compound	space group	system	method	remark	result	experiment
CaEuFe4Si4	Cmmm, orthorhombic	biaxially strained by -3% in the (010) plane	MACE-MPA-0 (machine-learned potential)	-	cell volume per atom 15 Å³/atom	-
Ba2TaTiO6	P4/mmm	-	DFT-PBEsol	-	lowest Γ-point phonon frequency excluding acoustic modes (imaginary reported as negative) 98.58 cm-1	-
coesite (SiO2)	-	biaxially strained by -1% in the (100) plane	DFT-r2SCAN	-	lattice parameter a 7.165 Å; cell length b 12.28 Å; lattice constant c 7.065 Å; D_calc 2.943 g/cm3; nearest-neighbor distance averaged over all atoms 1.607 Å; shortest center-to-vertex distance in the Si coordination polyhedron 1.592 Å	SiO2 (coesite, C2/c): a = 7.143, c = 12.36 Å (296 K, monoclinic setting with gamma = 120 deg, X-ray diffraction, on the paper's own axes); unstrained SiO2 (α tridymite, C2/c): density = 2270 kg/m³
hexagonal HgO	-	ε_[11-20] = +2%, uniaxial	DD-PBE0	-	calculated lowest direct band-gap energy E_dir 2.971 eV	-
Na2LiMnH6	P-3m1, trigonal	-	DFT-HSE06	-	cell volume per atom 11 Å³/atom	-
A-type Y2O3	P-3m1, trigonal	ε_[11-20] = -1%, uniaxial	DFT-r2SCAN	-	hole effective mass mh* harmonically averaged over directions 0.944 m0; ΔE vs. the undeformed cell 0.386 meV per atom; stress along the uniaxial loading direction (positive for tension) -0.831 GPa	-
MgRhSi2	P2_1/m, monoclinic	-	DFT-PBEsol	-	lattice parameter a 3.754 Å; cell length b 3.681 Å; lattice constant c 9.253 Å; D_calc 4.803 g/cm3; nearest-neighbor distance averaged over all atoms 2.488 Å; conventional unit-cell parameter β 97.34 degrees	-
Ag8Sn	I4/mmm, tetragonal	-	DFT-PBEsol	-	formation energy 0.0 eV/atom	-
Hf4N2O5	I4cm, tetragonal	-	DFT-HSE06	without LO-TO splitting	highest phonon wavenumber at q = 0 (without LO–TO splitting) 792 cm-1	-
Ba7ScBi2O2	I4/mmm, tetragonal	-	DFT-r2SCAN	-	D_calc 5.262 g/cm3; nearest-neighbor distance averaged over all atoms 3.008 Å; lattice parameter a 5.311 Å; lattice constant c 32.58 Å; avg. NN distance at the Sc site (12 neighbors) 4.213 Å	-
Mg2Au2Ga	Immm, orthorhombic	-	DFT-PBEsol	-	cell volume per atom 19 Å³/atom	-
Ag3CuBr8	R-3m, rhombohedral	external pressure of 1 GPa	AM05	-	calculated energy band gap 0.0 eV	-